Computed values

With r2SCAN, we obtain for La₂Pt₅Zn₃ (No. 72) an asymmetry parameter of the electric field gradient at La of 0.86 and a highest-frequency La NQR line of 1.64 MHz.
With r2SCAN, we obtain for Ag₃Sn₂Si₃P₆ (No. 217) (at 300 K) a four-phonon scattering as a percentage of all scattering of heat-carrying phonons of 11 and a percentage of lattice thermal conductivity from wave-like tunnelling of 16.
Calculations on MgInRhO₄ (No. 91) with GW (G₀W₀@r2SCAN) yield a theoretical lowest direct bandgap of 2.75 eV, a theoretical band gap including spin-orbit coupling of 2.56 eV and a theoretical Eg^dir (with SOC) of 2.75 eV.
Calculations on ZnGeO₃ (0001)/Bi₂Te₃ (0001) with r2SCAN+rVV10 with HSE06 band edges yield an Ev(ZnGeO₃) - Ev(Bi₂Te₃) of -2.02 eV and an Ec(ZnGeO₃) - Ec(Bi₂Te₃) of 2.34 eV.